When the Langmuir–Hinshelwood step cyclo[C(CHC)CHCHCHCHCH](a) + O(a) → cyclo[C(CC)CHCHCHCHCH](a) + OH(a) over Mo(111) is calculated with RPBE//rev-vdW-DF2, the activation energy E_a (reference: reactants adsorbed separately) is 1.54 eV.